Calculated properties

* LaScTiIr2 in I-4m2: r²SCAN+D3(BJ)-ATM volume 20.8 Å³/atom
* TaMn2Ge in Fm-3m, (110) surface, 8.3 Å film: PBEsol+DMFT theoretical energy band gap 0.00 eV
* Ir5InGa4(110) in P4/mmm, No. 123, 6.3 Å slab: PBEsol electronic density of states near the Fermi level (within about 0.2 eV) 0.592 states/eV per atom
* Ga5AlP4Sb2 in Cm, No. 8: r²SCAN+D4 (remark: doubtful: it includes the strain energy of another functional's geometry) formation energy -0.34 eV atom⁻¹
* PdGeS in Pca21: AM05 theoretical E_LUMO − E_HOMO 0.028 eV
* CaSc2Pd2 in P4/mbm, No. 127, neutral point defect V_Ca, 30-atom cell, chemical potentials of the pure elements: PBEsol formation enthalpy 1.15 eV
* K3Ag3Os3ICl17 in P1, No. 1: MS1 theoretical largest energy gap near the Fermi level 1.857 eV, theoretical E_LUMO − E_HOMO 0.073 eV
* InGa4As5 in Cm, (010) surface, 4.1 Å film: r²SCAN+D3(BJ) EA 3.58 eV
* Sb6S4Te5 in C2/m, No. 12, freestanding sheet, 1L: LDA valence band maximum below the vacuum level 5.41 eV
* Ir2Pt(001) in Cmcm, No. 63, 9.6 Å slab: PBEsol surface formation energy 2.91 J/m2
* Sc6Se2S3(010) in C2/m, No. 12, 16.4 Å slab: HSE06 theoretical energy band gap 0.00 eV
* Al2InGaN4 in I-4, No. 82: MACE-MPA-0 (machine-learned potential) transverse acoustic velocity vT in polycrystalline form 4.327 km s⁻¹, θD from the mean sound velocity 625.6 K
* Ca2SiTe3Se in Amm2, No. 38: PET-OMat-S (machine-learned potential) formation energy -0.85 eV atom⁻¹
* CrRu3(100) in Pmmn, No. 59, 8.4 Å slab: r2SCAN electronic density of states near the Fermi level (within about 0.2 eV) 1.035 states/eV per atom
* CdSe in P42/mnm, (100) surface, 11.1 Å film: MACE-MPA-0 (machine-learned potential) surface formation energy 0.16 J/m2
* wolframite NiWO4(110), 7.1 Å slab: HSE06 (remark: not the ground state) largest atomic spin magnetic moment 1.714 Bohr magnetons